Task: estimate the DFT-r2SCAN result for substitutional Ca on the La site in A-lanthanum oxide.
Answer: Bader charge of the Ca atom (defect charge +1) 1.57 e and Bader charge of the Ca atom (defect charge -1) 1.57 e